Within MACE-MPA-0 (machine-learned potential), Sc2Zr2Fe2Si3Ge (Cm) is found to have an E_f of -0.77 eV atom⁻¹.

Within HSE06+D3(BJ), Hf2VS4Se2 (C2/m) (remark: doubtful: it includes the strain energy of another functional's geometry) is found to have an E_f of -1.48 eV atom⁻¹.

Within PET-OMAD-S (machine-learned potential), the Ba-Zn-Sn-Pb compound Ba3Zn2Sn3Pb (Cm) is found to have an E_f of -0.52 eV atom⁻¹.

Within DFT-PBEsol, strontium manganese fluoride (SrMn2F6) (C2/m) (remark: not the ground state) is found to have an E_f of -2.78 eV atom⁻¹.

Within vdW-DF3-opt1, the Hf-Pd-Zn compound HfPd6Zn5 (Cmmm) (remark: doubtful: it includes the strain energy of another functional's geometry) is found to have an E_f of -0.61 eV atom⁻¹.

Pb2CdS2Se (I4/mmm) was studied in DFT-HSE06, where its E_f equals -0.58 eV atom⁻¹.

Within DFT-PBEsol, Li2PdZnO4 (P2/m) is found to have an E_f of -1.36 eV atom⁻¹.

the Fe-Pt-Ni compound FePt2Ni (I-4m2) was studied in AM05 (remark: doubtful: it includes the strain energy of another functional's geometry), where its E_f equals -0.13 eV atom⁻¹.